Computed values

LC-ωPBE-D3(BJ)/SMD//B3LYP-D4 run on the aqueous reaction HCl + Zr(OH)3(OSi(OH)3) → Si(OH)4 + ZrCl(OH)3, undissociated molecules at 1 mol/L in pure water, no explicit solvent (remark: checked against only a few measurements) finished: Gibbs energy of reaction at 25 °C = -24.3 kJ/mol
PBE0-D3(BJ)/SMD//B3LYP-D4 run on aqueous reaction H2O2 + H16OSi10 (SMILES O[SiH]1[SiH]2[SiH2][SiH]3[SiH2][SiH]([SiH2]2)[SiH2][SiH]1[SiH2]3) → H2O + H16O2Si10 (SMILES O[SiH]1O[SiH]2[SiH2][SiH]3[SiH2][SiH]([SiH2]2)[SiH2][SiH]1[SiH2]3), pure water as a continuum only, non-dissociated solutes at 1 mol/L (remark: checked against only a few measurements) finished: Gibbs energy of reaction at 25 °C = -472.2 kJ/mol
LC-ωPBE-D3(BJ)/SMD//B3LYP-D4 run on reaction NH3 + SiH2(SiH3)2 → SiH2(NH2)(SiH3) + SiH4 in aqueous solution, pure water as a continuum only, non-dissociated solutes at 1 mol/L (remark: checked against only a few measurements) finished: Gibbs energy of reaction at 25 °C = -22.4 kJ/mol
r2SCAN-D4/SMD//B3LYP-D4 run on reaction S(O)2(OH)(OOH) + GeH2(GeH3)2 → H2SO4 + GeH2(GeH3)(OGeH3) in aqueous solution, pure water as a continuum only, non-dissociated solutes at 1 mol/L (remark: checked against only a few measurements) finished: Gibbs energy of reaction at 25 °C = -349.1 kJ/mol
DLPNO-CCSD(T)/CBS//B3LYP-D4 plus ωB97M-V/SMD solvation run on reaction HBr + Ge(OH)3(OSiH3) → SiH3(OH) + GeBr(OH)3 in aqueous solution, pure water as a continuum only, non-dissociated solutes at 1 mol/L (remark: checked against only a few measurements) finished: Gibbs energy of reaction at 25 °C = -28.2 kJ/mol
r2SCAN-D4/SMD//B3LYP-D4 run on the aqueous reaction SiF2(SiH3)2 + H2O2 → SiF2(OOH)(SiH3) + SiH4, undissociated molecules at 1 mol/L in pure water, no explicit solvent (remark: checked against only a few measurements) finished: Gibbs energy of reaction at 25 °C = -96.9 kJ/mol
DLPNO-CCSD(T)/CBS//B3LYP-D4 plus ωB97M-V/SMD solvation run on aqueous reaction H13FSi9 (SMILES F[Si]12[SiH2][SiH]3[SiH2][SiH]([SiH2][SiH]1[SiH2]3)[SiH2]2) + H2O → H15FOSi9 (SMILES O[Si]1(F)[SiH2][SiH]2[SiH2][SiH2][SiH2][SiH]([SiH2]2)[SiH2]1), pure water as a continuum only, non-dissociated solutes at 1 mol/L (remark: checked against only a few measurements) finished: Gibbs energy of reaction at 25 °C = -67.1 kJ/mol
LC-ωPBE-D3(BJ)/SMD//B3LYP-D4 run on aqueous reaction SiF3(OSiF3) + H2O → SiF3(OH) + SiF3(OH), pure water as a continuum only, non-dissociated solutes at 1 mol/L (remark: checked against only a few measurements) finished: Gibbs energy of reaction at 25 °C = -13.9 kJ/mol
LC-ωPBE-D3(BJ)/SMD//B3LYP-D4 run on process H2O + Ge(OH)3(OGeF2(OH)) → GeF2(OH)2 + Ge(OH)4 in the aqueous phase, pure water as a continuum only, non-dissociated solutes at 1 mol/L (remark: checked against only a few measurements) finished: Gibbs energy of reaction at 25 °C = -7.5 kJ/mol
ωB97M-V/C-PCM//B3LYP-D4 run on formation of [Si(OH)(BH3)(SiH3)(OSiH3)]⁻ and H2O from [Si(OH)(BH3)(SiH3)2]⁻ and H2O2 in aqueous solution, pure water as a continuum only, non-dissociated solutes at 1 mol/L (remark: checked against only a few measurements) finished: Gibbs energy of reaction at 25 °C = -523.8 kJ/mol
r2SCAN-D4/SMD//B3LYP-D4 run on reaction Si(NH2)3(NHCH3) + HF → CH3(NH2) + SiF(NH2)3 in aqueous solution, pure water as a continuum only, non-dissociated solutes at 1 mol/L (remark: checked against only a few measurements; the continuum hydrates HF too weakly) finished: Gibbs energy of reaction at 25 °C = -106.6 kJ/mol
ωB97M-V/SMD//B3LYP-D4 run on reaction HF + Si(SiH3)4 → SiF(SiH3)3 + SiH4 in aqueous solution, pure water as a continuum only, non-dissociated solutes at 1 mol/L (remark: checked against only a few measurements; the continuum hydrates HF too weakly) finished: Gibbs energy of reaction at 25 °C = -78.7 kJ/mol, electronic energy of reaction = -68.6 kJ/mol
ωB97M-V/SMD//B3LYP-D4 run on reaction HCl + GeH2(OH)(GeH3) → H2O + GeH2Cl(GeH3) in aqueous solution, pure water as a continuum only, non-dissociated solutes at 1 mol/L (remark: checked against only a few measurements) finished: Gibbs energy of reaction at 25 °C = -53.3 kJ/mol, electronic energy of reaction = -68.5 kJ/mol
DLPNO-CCSD(T)/CBS//B3LYP-D4 plus ωB97M-V/SMD solvation run on the aqueous reaction H2O + Si(OH)3(GeH3) → Si(OH)4 + GeH4, undissociated molecules at 1 mol/L in pure water, no explicit solvent (remark: checked against only a few measurements) finished: Gibbs energy of reaction at 25 °C = -108.7 kJ/mol
LC-ωPBE-D3(BJ)/SMD//B3LYP-D4 run on conversion of W(O)2(OH)(OW(O)2(OH)) and H2O into 2 W(O)2(OH)2 in water, pure water as a continuum only, non-dissociated solutes at 1 mol/L (remark: checked against only a few measurements) finished: Gibbs energy of reaction at 25 °C = 4.3 kJ/mol
r2SCAN-D4/SMD//B3LYP-D4 run on process HCl + Si(OH)3(OAl(OH)2(H2O)) → Si(OH)4 + AlCl(OH)2(H2O) in the aqueous phase, pure water as a continuum only, non-dissociated solutes at 1 mol/L (remark: checked against only a few measurements) finished: Gibbs energy of reaction at 25 °C = -20.1 kJ/mol
LC-ωPBE-D3(BJ)/SMD//B3LYP-D4 run on the aqueous reaction H2O2 + Hf(OH)3(OHfF(OH)2) → HfF(OH)2(OOH) + Hf(OH)4, undissociated molecules at 1 mol/L in pure water, no explicit solvent (remark: checked against only a few measurements) finished: Gibbs energy of reaction at 25 °C = 6.9 kJ/mol
PBE0-D3(BJ)/SMD//B3LYP-D4 run on aqueous process yielding P(O)(OH)2(OGeF(OH)2) + SiH3(OH) from H3PO4 + GeF(OH)2(OSiH3), pure water as a continuum only, non-dissociated solutes at 1 mol/L (remark: checked against only a few measurements) finished: Gibbs energy of reaction at 25 °C = 6.5 kJ/mol
r2SCAN-D4/SMD//B3LYP-D4 run on reaction HBr + InCl2(PH2)(H2O) → PH3 + InBrCl2(H2O) in aqueous solution, pure water as a continuum only, non-dissociated solutes at 1 mol/L (remark: checked against only a few measurements) finished: Gibbs energy of reaction at 25 °C = -60.8 kJ/mol
DLPNO-CCSD(T)/CBS//B3LYP-D4 plus ωB97M-V/SMD solvation run on the aqueous reaction HF + Sn(OH)2(CH3)(OSn(OH)3) → Sn(OH)3(CH3) + SnF(OH)3, undissociated molecules at 1 mol/L in pure water, no explicit solvent (remark: checked against only a few measurements; the continuum hydrates HF too weakly) finished: Gibbs energy of reaction at 25 °C = -22.8 kJ/mol
PBE0-D3(BJ)/SMD//B3LYP-D4 run on reaction H2O2 + Si(OH)3(GeH3) → H2O + Si(OH)3(OGeH3) in aqueous solution, pure water as a continuum only, non-dissociated solutes at 1 mol/L (remark: checked against only a few measurements) finished: Gibbs energy of reaction at 25 °C = -448.8 kJ/mol
DLPNO-CCSD(T)/CBS//B3LYP-D4 plus ωB97M-V/SMD solvation run on the aqueous reaction HF + Ge(SiH3)(OSiH3)3 → GeF(OSiH3)3 + SiH4, undissociated molecules at 1 mol/L in pure water, no explicit solvent (remark: checked against only a few measurements; the continuum hydrates HF too weakly) finished: Gibbs energy of reaction at 25 °C = -31.2 kJ/mol
r2SCAN-D4/SMD//B3LYP-D4 run on reaction SiHF(GeH3)2 + H2O → SiF(OH)(GeH3)2 + H2 in aqueous solution, pure water as a continuum only, non-dissociated solutes at 1 mol/L (remark: checked against only a few measurements) finished: Gibbs energy of reaction at 25 °C = -81.7 kJ/mol
PBE0-D3(BJ)/SMD//B3LYP-D4 run on reaction SiHF2(GeH3) + H2O2 → H2O + SiF2(OH)(GeH3) in aqueous solution, pure water as a continuum only, non-dissociated solutes at 1 mol/L (remark: checked against only a few measurements) finished: Gibbs energy of reaction at 25 °C = -445.5 kJ/mol